When O bound to the P vacancy in MoP (P-6m2) (O next to 3 Mo) is calculated with DFT (r2SCAN), the O vibrational energy ħω (lowest of three modes, frozen host lattice) is 50 meV, the O LVM energy (middle of 3 modes, fixed host) is 52 meV and the vibrational quantum hν of O in a rigid host (stiffest of three modes) is 52 meV.
When O migration by the interstitial mechanism in Nb2N (P-31m) (at the highest saddle for diffusion within the (001) plane, O next to 4 Nb) is calculated with DFT (r2SCAN), the lower O vibrational frequency ħω normal to the jump path in a rigid host lattice is 34 meV and the ħω of O (stiffer of two modes perpendicular to the path, fixed host) is 87 meV.